Calculated properties

diamond cubic silicon, substitutional Sb dopant adjacent to a C interstitial, spin magnetic moments of 1 and 0 μB in charge states 0 and -1, respectively by HISS => mass-weighted displacement ΔQ between the charge states (0/-1) 3.82 amu^½ Å, largest displacement of an atom between the charge states (0/-1) 0.31 Å
4H-silicon carbide (P6₃mc), Mg dopant on a Si site adjacent to a Si-site vacancy, on two quasi-cubic Si lattice sites, total spin moment 1 μB in the -1 charge state and 2 μB in the -2 charge state, a metastable rather than ground state in the -2 charge state by r²SCAN (remark: the same atoms are lower as another defect; may be a broken-symmetry spin state; the spin is unsure; the pair isn't bound at some charges) => mass-weighted displacement ΔQ between the charge states (-1/-2) 3.63 amu^½ Å, largest displacement of an atom between the charge states (-1/-2) 0.76 Å